Simulation summary

## aqueous cleavage of the In-O bond of In(OH)2(H2O)-OSn(OH)3 (a cluster model of an oxide of In, Ga, Zn or Sn, such as IGZO or ITO) by H3PO4, 3 added explicit waters, c(etchant) = 1 mol/L, via initial addition of the new group to the metal
LC-ωPBE-D3(BJ)/SMD//B3LYP-D4 results
remark: this method missed its lab check; the metal has fewer neighbors than in many solids, so may react far more easily than its film; the metal may hold too few waters; ωB97M-V's barriers on metals are below measured ones; forms with a further bridge, which can be much lower, were left out
largest free energy barrier at 25 °C measured from the reactants or any preceding minimum: 43.9 kJ mol⁻¹
per-bond log10 TST rate (rate in s⁻¹) for 1 M etchant at T = 25 °C: 5.1